First-principles data

- MgBeSi2As4 [I-4, #82], -3% biaxial strain in the (001) plane: LAK hole effective mass (harmonic mean over directions) 0.289 m₀, elastic strain energy 15.77 meV/atom, mean biaxial stress (tension positive) -4.012 GPa
- C4H5BrN2O [P-1, #2], -3% biaxial strain in the (001) plane: rVV10 hole effective mass (harmonic mean over directions) 2.952 m₀, elastic strain energy 1.813 meV/atom, mean biaxial stress (tension positive) -0.954 GPa